First-principles data

compound	symmetry	system	theory	remark	result
2H-MoS2	P63/mmc	C on S's site next to Cl on S's site, 2H polytype, at the measured lattice, charge +1, C3v symmetry, atom: the defect's C, with 3 Mo as neighbours	r²SCAN	-	on-site force constant along the stiffest axis (all other atoms fixed) 16.4 eV/Å²; intermediate principal value of the onsite force-constant tensor Φii (all other atoms clamped) 16.1 eV/Å²; on-site IFC (softest axis, other atoms fixed) 15.4 eV/Å²
2H-aluminum nitride	-	pair made of a vacant N site and a Be atom occupying an Al lattice site (Va_N–Be_Al), charge 0, Cs symmetry, atom: the defect's Be, with 3 N as neighbours	r²SCAN	-	on-site force constant along the stiffest axis (all other atoms fixed) 14.4 eV/Å²; intermediate principal value of the onsite force-constant tensor Φii (all other atoms clamped) 13.8 eV/Å²; on-site IFC (softest axis, other atoms fixed) 7.97 eV/Å²
monoclinic gallium oxide	-	pair made of a Si atom occupying a Ga lattice site and a Li atom occupying a Ga lattice site (Si_Ga–Li_Ga), charge 0, at a 4-fold site of Ga, C1 symmetry, atom: the defect's Si, with 4 O as neighbours	r²SCAN	-	on-site force constant along the stiffest axis (all other atoms fixed) 50.1 eV/Å²; intermediate principal value of the onsite force-constant tensor Φii (all other atoms clamped) 38.8 eV/Å²; on-site IFC (softest axis, other atoms fixed) 35.8 eV/Å²
zinc-blende AlAs	F-43m	vacancy of Al next to interstitial H, charge 0, C3v symmetry, atom: the defect's H, with 1 As as neighbours	r²SCAN	the ground state's spin is unsure	on-site force constant along the stiffest axis (all other atoms fixed) 18.0 eV/Å²; intermediate principal value of the onsite force-constant tensor Φii (all other atoms clamped) 1.11 eV/Å²; on-site IFC (softest axis, other atoms fixed) 1.11 eV/Å²; harmonic zero-point energy difference (H minus D) 59 meV
HfO2	Pca21	Ta on Hf's site next to interstitial H, charge -2, C1 symmetry, atom: the defect's H, with 1 Ta, 3 O and 2 Hf as neighbours	r²SCAN	-	on-site force constant along the stiffest axis (all other atoms fixed) 13.3 eV/Å²; intermediate principal value of the onsite force-constant tensor Φii (all other atoms clamped) 6.35 eV/Å²; on-site IFC (softest axis, other atoms fixed) 2.64 eV/Å²; harmonic zero-point energy difference (H minus D) 73 meV
baddeleyite (zirconia)	-	Be atom occupying a Zr lattice site (Be_Zr), charge -2, C1 symmetry, atom: the defect's Be, with 3 O and 1 Zr as neighbours	r²SCAN	-	on-site force constant along the stiffest axis (all other atoms fixed) 26.4 eV/Å²; intermediate principal value of the onsite force-constant tensor Φii (all other atoms clamped) 16.5 eV/Å²; on-site IFC (softest axis, other atoms fixed) 8.00 eV/Å²
BN	F-43m	O on N's site next to Si on B's site, charge 0, Cs symmetry, atom: the defect's O, with 2 B and 1 Si as neighbours	r²SCAN	-	on-site force constant along the stiffest axis (all other atoms fixed) 43.5 eV/Å²; intermediate principal value of the onsite force-constant tensor Φii (all other atoms clamped) 40.5 eV/Å²; on-site IFC (softest axis, other atoms fixed) 17.0 eV/Å²
zinc-blende GaP	F-43m	Cd on Ga's site next to Si on Ga's site, charge 0, Cs symmetry, atom: the defect's Si, with 4 P as neighbours	r²SCAN	-	on-site force constant along the stiffest axis (all other atoms fixed) 15.5 eV/Å²; intermediate principal value of the onsite force-constant tensor Φii (all other atoms clamped) 14.1 eV/Å²; on-site IFC (softest axis, other atoms fixed) 13.5 eV/Å²
diamond-cubic Ge	Fd-3m	B on Ge's site next to P on Ge's site, at the measured lattice, charge 0, C3v symmetry, atom: the defect's B, with 1 P and 3 Ge as neighbours	r²SCAN	-	on-site force constant along the stiffest axis (all other atoms fixed) 10.3 eV/Å²; intermediate principal value of the onsite force-constant tensor Φii (all other atoms clamped) 10.3 eV/Å²; on-site IFC (softest axis, other atoms fixed) 9.12 eV/Å²
beta-silicon carbide	-	pair made of a P atom occupying a Si lattice site and a B atom occupying a C lattice site (P_Si–B_C), 3C polytype, charge 0, C3v symmetry, atom: the defect's B, with 1 P and 3 Si as neighbours	r²SCAN	-	on-site force constant along the stiffest axis (all other atoms fixed) 27.0 eV/Å²; intermediate principal value of the onsite force-constant tensor Φii (all other atoms clamped) 25.2 eV/Å²; on-site IFC (softest axis, other atoms fixed) 25.1 eV/Å²